AcSBr (P4/nmm), ε = +2.4% along [001], all other strain components zero; r2SCAN meta-GGA (remark: without LO-TO splitting); top zone-centre optical mode: 247 cm⁻¹